Simulation summary

Compound & System & Method & Remark & Shortest bond length Mo-Mo [Å] & Longest bond length Mo-Mo [Å] & Bond length Mo-O (to the adsorbate) [Å] \\
\hline
bare Mo(110) & surface Mo atom (bonded to 10 Mo, and to O of the adsorbate; 0.1 Å above the adsorbate-free surface's top heavy atom) beside the adsorbed product of the step CoCp(CO)2 → Co(C5H5)(CO)* + CO*, coverage 0.89 per nm² & r2SCAN+rVV10 & the product may have lower forms & 2.69 & 3.18 & 2.35 \\